DFT results

DFT (PBEsol) gives (Mg, Ta) co-doped SrTiO₃ perovskite (1 Mg and 2 Ta on Ti sites per 4 f.u.) (0 K clamped monodomain response, lowest-energy atomic arrangement found, zero-stress geometry in P1, axes apc ≤ bpc ≤ cpc) (remark: the same calculation in r2SCAN+rVV10 missed its lab check; omits the quantum motion that keeps real SrTiO3 non-polar) a b-axis relative permittivity between −1 and +1 MV/cm of 127, a polarization change ΔP along b under a field of 1 MV/cm applied in the stiffer sense of 10.25 μC/cm2, a stored energy density at 1 MV/cm along the b axis for the stiffer field polarity of 3.27 J/cm³, an induced dipole moment per unit volume at 1 MV/cm along the dielectrically softer sense of b of 12.11 μC/cm2 and a stored energy density at 1 MV/cm along the b axis for the softer field polarity of 3.21 J/cm³.
transition-state theory on HSE06-D3(BJ)//r²SCAN+rVV10 gives the etch step (*O)3SiF + F(g) → (*O)2SiF2 + *O• (F• breaking the Si-O back bond, from the Si side) on α-cristobalite SiO₂(101), θ(F) = 4.9 nm⁻² (simulation cell with a 1.63 nm² cross-section parallel to the surface) (remark: this method missed its lab check on barriers; a barrierless path may exist; semilocal DFT tends to lower or remove radicals' barriers) a log10 of the rate per empty site in s⁻¹ for gas-phase reactant at 1 Torr crossing the barrier at 25 °C of 3.6, a log10 of the rate per empty site in s⁻¹ for gas-phase reactant at 1 Torr crossing the barrier at 250 °C of 3.7, a log10 of the rate per empty site in s⁻¹ for gas-phase reactant at 1 Torr crossing the barrier at 600 °C of 3.9 and a log10 of the rate constant (s⁻¹) from the adsorbed state at 25 °C of 10.0.
r2SCAN meta-GGA predicts that an In atom (bonded to 5 O; 3.47 Å from the defect) at interstitial H (charge -1; as H on metal; nearest metals Ga at 1.6 Å, Ga at 2.1 Å, Zn at 3.3 Å, In at 3.3 Å and Ga at 3.3 Å) in InGaZnO₄ (amorphous) (remark: not checked against measurements; a learned potential made the glass; usually not the lowest form at this charge; without the cell's charged background, about 0.2 eV higher per unit of positive charge; with the core hole its sign may differ) has an initial-state In 1s core-level binding energy shift relative to the In average in the defect-free film of -0.34 eV and an initial-state contribution to the In 1s binding energy shift, referenced to the same atom with no defect present of -0.27 eV.
r²SCAN+rVV10 gives one Kr atom on free-standing pristine graphene (at the transition state for passing through) (remark: bonds of the sheet break open; within the noise) an imaginary frequency along the reaction coordinate with the sheet fixed of 76 1/cm.
rev-vdW-DF2 predicts that the elementary step Al(CH₃)ClF* → Al(CH₃)F* + Cl* on the Al-terminated (110) surface of γ-TiAl has a stretched Al-Cl bond length in the TS geometry (bond breaking) of 3.13 Å, an abs(ν_imag) at the TS, rigid slab of 66 1/cm, a net atomic Bader charges summed over the adsorbate in the transition state of -1.30 e and a ZPE(TS) − ZPE(reactant state) of -0.01 eV.
r²SCAN+rVV10 gives the reaction Hf* + 4 F* + PMe3(g) → Hf vacancy + HfF4(PMe3)(g) at a top Hf atom (originally bonded to 5 F and 1 O) on amorphous HfO2 with 6.7 F per nm² (1.19 nm² cell) (remark: not checked against measurements; one patch of a glass that a learned potential made; the surface is metastable, as it has a lower form) an energy of the overall reaction per atom removed of 3.32 eV.
ωB97X-D3(BJ) predicts that gaseous Rh(PH3)⁻ (triplet, anion of: (phosphine)rhodium) (remark: a ground state's spin is unsure; more diffuse functions might bind the anion more) has a zero-point vibrational energy of 0.713 eV, a lowest harmonic vibrational frequency of 380 1/cm and a maximum harmonic vibrational wavenumber of 2342 1/cm.
ωB97X-D3(BJ) predicts that the pre-reactive complex for the protonolysis reaction MoOCl₄ + N₂H₄ → MoO(NH₂NH)Cl₃ + HCl in the gas phase (2S+1 = 1) has a d(Mo–Cl) for the bond broken by the reaction of 2.30 Å, a Mayer bond order of the reaction's scissile Mo–Cl bond of 1.04, a d(H–N) for the bond broken by the reaction of 1.02 Å, a Mayer bond order of the reaction's scissile H–N bond of 0.98, a r_Mo–N (bond formed during the reaction) of 2.42 Å and a MBO of the Mo–N bond that forms in the reaction of 0.42.